First-principles data

Formula	Symmetry	Case	Theory	Calculated electronic band gap of the surface [eV]
Ga2Ca3O6	I4/mmm	(001) surface, top layer O, then Ca	DFT (r2SCAN)	2.24
TiGa2O5	Cmcm	(100) surface, top layer TiGa2O5, then TiGa2O5	DFT (r2SCAN)	3.13
caesium nickel chloride	P6_3/mmc	(10-10) surface, top layer Cs, then Cl	r²SCAN+U+rVV10	3.41
SrBa2As4	Fdd2	(010) surface, top layer BaAs, then SrAs2	r²SCAN+rVV10	0.61